Crystal, System, Method, Remark, Shift of the vacuum level by the adsorbate (relative to the adsorbate-free surface) [eV]
bare α-Al2O3(0001), "intact adsorbed H2O, coverage 0.73 per nm²", r²SCAN on r²SCAN+rVV10 geometries, -, -0.38
α-cristobalite SiO2(101) surface with 4.9 single silanol groups per nm², "intact adsorbed HfBr4, surface coverage 0.61 nm⁻²", r²SCAN on r²SCAN+rVV10 geometries, -, 0.66
fluorinated m-HfO2(001) with 7.6 bridging F/nm², "intact adsorbed HfCl4, surface coverage 0.95 nm⁻²", r²SCAN on r²SCAN+rVV10 geometries, "one of several forms of this termination; the surface is metastable, as it has a lower form", 0.62
bare (100)-oriented silicon surface with asymmetric dimers in a primitive (2×2) pattern, "reacted GeCl4 (split into Cl2Ge (on Si) and 2 × Cl (on Si)), surface coverage 0.85 nm⁻²", r²SCAN on r²SCAN+rVV10 geometries, other products may be lower, -0.17